r²SCAN+rVV10 predicts that elpasolite caesium sodium bismuth chloride has a hole self-trapping energy of 0.63 eV and a depth of the self-trapped hole's level of 1.46 eV. r²SCAN+rVV10 gives orthorhombic cesium strontium chloride [No. 62] a hole self-trapping energy of 1.17 eV and a depth of the self-trapped hole's level of 3.14 eV. DFT (r2SCAN) gives CsAlO2 [Fd-3m] a hole self-trapping energy of 0.37 eV and a depth of the self-trapped hole's level of 0.97 eV. DFT (r2SCAN) gives antifluorite dipotassium monoxide [No. 225] a hole self-trapping energy of 0.38 eV and a depth of the self-trapped hole's level of 1.10 eV.